compound & symmetry & system & functional & remark & result \\
\hline
the gas-phase reaction MoH2Cp2 + B(OH)(OSiH3)2 → MoH(OB(OSiH3)2)Cp2 + H2 & - & second reactant: a molecular model of boron's hydroxyl; surface modeled: silica & transition-state theory with Eckart tunneling on PW6B95-D3(BJ)//ωB97X-D3(BJ) & not checked against measurements & log10 of the high-pressure-limit rate constant (cm³ molecule⁻¹ s⁻¹) at 100 °C -38.1; log10 of the high-pressure-limit rate constant (cm³ molecule⁻¹ s⁻¹) at 200 °C -33.2; log10 of the high-pressure-limit rate constant (cm³ molecule⁻¹ s⁻¹) at 300 °C -30.0; log10 of the high-pressure-limit rate constant (cm³ molecule⁻¹ s⁻¹) at 400 °C -27.8 \\
NH2* + O* -> NH* + OH* on Pt (111) & - & - & harmonic transition-state theory on rev-vdW-DF2 & this method missed its lab check on barriers & 200 °C forward rate constant per site at unit coverages, log10(k/s⁻¹) 4.0; 300 °C forward rate constant per site at unit coverages, log10(k/s⁻¹) 5.6; 400 °C forward rate constant per site at unit coverages, log10(k/s⁻¹) 6.7; log10 of the reverse rate coefficient in s⁻¹ per surface site at 300 °C, for unit coverages of the reacting species 4.5 \\
the aqueous cleavage of the Si-O bond of Si(SiH3)3-OH (a cluster model of silicon) by F⁻ & - & 3 further explicit waters, etchant at 1 mol/L, associative path & ωB97M-V/SMD//B3LYP-D4 & this method missed its lab check & largest free energy barrier at 25 °C measured from the reactants or any preceding minimum 79.6 kJ mol⁻¹; common logarithm of the transition-state theory (TST) rate per bond per second in 1 molar etchant at 25 °C -1.1; base-10 logarithm of the second-order rate constant per bond in L/(mol·s) from the Eyring equation at 25 °C and infinite dilution -1.1 \\
molybdenum phosphide & P-6m2, hexagonal & self-supporting film (orientation (0001), thickness 0.8 nm), 5 atomic planes, Mo termination on each side, ordered Cl adsorption on the top surface at 5.5 atoms nm⁻², [1-100] transport at 300 K & r²SCAN & not checked against measurements; the adsorbed atoms are so close that they probably repel and overlap & Sharvin conductance per unit width 7.00 G₀/nm; ballistic Landauer conductance per cross-sectional area G/A 0.682 ×10¹⁵ S/m²; ballistic G/A as a fraction of the bulk value 1.15; σ/σ_bulk (same constant τ) 0.456 \\
reaction Ir(MeCp)(cod)* → Ir(cyclo[CCH2CH2CHCHCH2CH2CH])(MeCp)* + H* on Ir(111) precovered with 1.2 (MeCp) per nm² & - & 1.61 nm² cell, cod: 1,5-cyclooctadiene & harmonic transition-state theory on rev-vdW-DF2 & this method missed its lab check on clean surfaces' barriers; the barrier may be too high, as the path starts above the reactants' lowest state; may be too fast, as any rise to the separated fragments isn't counted & lg(k_fwd/s⁻¹) at 200 °C 5.4; lg(k_fwd/s⁻¹) at 300 °C 6.4; lg(k_fwd/s⁻¹) at 400 °C 7.1 \\
low-density non-crystalline InGaZnO4 (mass density 4.75 g/cm³) & - & O atom (bonded to 2 In and 1 Zn; 2.78 Å from the defect) at an O vacancy holding two H (charge 0; as two H on metals; the missing O was bonded to 2 In, 1 Ga and 1 Zn; nearest metals Zn at 2.0 Å, Ga at 2.4 Å, In at 2.5 Å, In at 2.5 Å and Ga at 3.3 Å) & LAK on r2SCAN geometries & such values missed their lab check; a learned potential made the glass & ¹⁷O QCC (C_Q) 4.70 MHz \\
perovskite-type SrTiO3 in which zirconium replaces 1 of the titanium atoms in 4 formula units & - & P1 phase, (110) film, biaxial strain of 0%, a ≤ b in pseudocubic notation & DFT-LDA & the same calculation in r2SCAN+rVV10 missed its lab check; for one orientation of the dopants; the cell is polar, so this may be a frozen ferroelectric's response; r2SCAN+rVV10 missed a lab check of how strain shifts anatase's soft mode; omits the quantum motion that keeps real SrTiO3 non-polar & soft-mode frequency along the a axis 113 cm⁻¹; soft TO mode frequency for E ∥ b 35 cm⁻¹; soft-mode frequency along the c axis 148 cm⁻¹; a-axis soft-mode contribution normalized to the a-axis ionic dielectric constant 0.11; Δε_soft/ε_ion along b 0.20; soft-mode dielectric strength normalised to the sum over all polar phonons (E ∥ c) 0.11 \\
the gas-phase reaction Li(NEt2) → Li + NEt2 & - & - & ωB97M(2)//PBE0-D3(BJ) & not checked against measurements & BDE at 298 K 247.3 kJ mol⁻¹ \\
otherwise H-passivated Si(001)-2×1 surface & - & reaction PH2C(CH3)3(g) → PHC(CH3)3* + H* (dissociative adsorption) at the two atoms of one dimer (bare Si and bare Si), 2.36 nm² surface cell & r2SCAN+rVV10 & - & zero-point vibrational energy (ZPVE) correction to the barrier height, measured from the adsorbed state -0.09 eV; zero-point vibrational energy (ZPVE) correction to the TS energy, relative to the separated reactants -0.05 eV; ZPE(adsorbed state before reaction) − ZPE(separated reactants) 0.05 eV; zero-point energy correction to the reaction energy from the separated reactants to the product 0.01 eV \\
H-covered Si(110) surface, apart from the reacting sites & - & reaction PH3(g) → PH2* + H* (dissociative adsorption; PH2 goes to the Si atom and H to the Ge atom) at two bonded surface atoms (bare Si and bare Ge), 1.25 nm² surface cell & r2SCAN+rVV10 & - & P-Si bond length of the newly formed bond in the product 2.28 Å; H-Ge bond length of the newly formed bond in the product 1.54 Å \\
a-HfO2/a-SiO2 stack & - & O atom (bonded to 3 Hf at 2.02 to 2.11 Å; 2.3 Å from the defect's centre; 1.2 Å into the amorphous HfO2 from the interface) at interstitial H (charge -1; 3.0 Å into the amorphous HfO2 from the interface) in a stack & PBEsol ΔSCF on HSE06 geometries & atoms' shifts narrowly missed their lab check; one small model of the interface & E_B − ⟨E_B⟩ for O 1s (average taken inside the amorphous HfO2 without the defect) 0.01 eV; initial-state O 1s CLS vs. the mean line of the defect-free a-HfO2 interior -0.10 eV; final-state contribution to the O 1s core-level shift relative to the mean line inside defect-free amorphous HfO2 0.11 eV \\
wurtzite AlN & P63mc & Ni on Al's site, neutral, 3 unpaired electrons & GGA-PBEsol & - & minimum principal value of the onsite force-constant tensor Φ_ii of the nickel atom 12.7 eV/Å²; on-site force constant of Ni along the intermediate principal axis 13.6 eV/Å²; maximum principal value of the onsite force-constant tensor Φ_ii of the nickel atom 13.6 eV/Å² \\
niobium indium carbide MAX phase & - & cell and coordinates from the r²SCAN meta-GGA & HSE & - & mean Fermi velocity v_F 6.31 ×10⁵ m/s \\
amorphous In-Ga-Zn oxide (In:Ga:Zn = 2:1:1) & - & O atom (bonded to 3 In at 2.04 to 2.11 Å), defect-free, quenched sample 6 & r2SCAN with semicore states & such values missed their lab check; a learned potential made the glass & ¹⁷O QCC (C_Q) 5.04 MHz \\
Si₂Ge≡Ge• centre near the SiO2/relaxed Si0.5Ge0.5(001) interface & - & 0.9 Å into the Si0.5Ge0.5 from interface 1, total charge +1, reaction: Ge-H + H in a bond of the channel → bare Ge + H2 & HSE & one path at one site in one model; this method missed its lab check & initial-state energy relative to an isolated neutral dangling bond, gas-phase H2 and a hole at the valence-band maximum of Si0.5Ge0.5 -0.37 eV; relative TS energy (reference: neutral dangling bond alone + H2 gas + hole at E_v of Si0.5Ge0.5) 0.72 eV; energy of the final configuration relative to an isolated uncharged dangling bond, H2 in vacuum and a hole at the valence-band maximum of Si0.5Ge0.5 0.33 eV \\
Au_4 cluster on Ru(0001) with a 1/4 ML (2×2) O overlayer in hcp hollow sites & - & lowest-lying isomer found, unreacted with the support & GGA-PBEsol & the same calculation in r2SCAN+rVV10 missed its lab check; a larger cell may hold a lower, longer shape & per-atom dissociation energy of the supported cluster into isolated adatoms 0.18 eV; ΔE for detaching one adatom to infinite separation on the surface 0.29 eV; formation energy per atom with respect to bulk metal 0.41 eV; energy released per atom on forming the adsorbed cluster from free gas-phase atoms (positive if exothermic) 3.32 eV; energy required to break up into separate 2- and 2-atom clusters on the surface 0.39 eV \\